Q: What does r2SCAN give for Al7S10 (R32)?
A: The hole mass (in the ab plane) is 21 m_e and the hole mass (along c) is 1.7 m_e.

Task: estimate the r2SCAN result for manganese vanadium sulfide (MnV₄S₈) (No. 12).
Answer: hole mass (along b) 3.3 m_e, hole mass (at 2° from c) 9.2 m_e and hole mass (at 2° from the normal to the bc plane) 14 m_e

Q: What does r2SCAN+rVV10 give for C12H8Cl4N2 (C2/c)?
A: The hole mass (along a) is 0.99 m_e and the hole mass (along b) is 1.6 m_e.

Q: What does r2SCAN+U give for KMnF₄·H₂O (No. 15)?
A: The hole mass (at 5° from [101]) is 10 m_e.

Task: estimate the r2SCAN+rVV10 result for cesium potassium technetium bromide (CsK₂TcBr₈) (No. 10).
Answer: hole mass (along a) 0.021 m_e, hole mass (along b) 25 m_e and hole mass (normal to the ab plane) 46 m_e

Q: What does r2SCAN give for LiTl3Zr2S6 (C2/m)?
A: The hole mass (at 3° from the normal to the ab plane) is 0.17 m_e, the hole mass (at 3° from a) is 0.70 m_e and the hole mass (along b) is 0.73 m_e.

Task: estimate the r2SCAN+rVV10 result for Cs3Y3ZrS8 (R-3m).
Answer: hole mass (in the ab plane) 0.63 m_e and hole mass (along c) 14 m_e

Task: estimate the r2SCAN+U+rVV10 result for C₃H₄FeO₅ (No. 7).
Answer: hole mass (along c) 20 m_e

Task: estimate the r2SCAN+U result for strontium calcium cobalt oxide (Sr₃CaCoO₆) (No. 167).
Answer: hole mass (in the ab plane) 3.2 m_e and hole mass (along c) 3.4 m_e

Q: What does r2SCAN+U give for RbMnAs₂O₇ (No. 2)?
A: The hole mass (at 4° from [1−10]) is 3.8 m_e and the hole mass (at 4° from [110]) is 5.2 m_e.

Q: What does r2SCAN+rVV10 give for potassium indium arsenide (K₃In₂As₃) (No. 64)?
A: The hole mass (along b) is 2.6 m_e, the hole mass (along a) is 3.2 m_e and the hole mass (along c) is 4.9 m_e.

Task: estimate the r2SCAN+rVV10 result for C₁₆H₁₂CoN₂O₄ (No. 9).
Answer: hole mass (at 2° from c) 4.6 m_e, hole mass (at 2° from the normal to the bc plane) 8.6 m_e and hole mass (along b) 9.9 m_e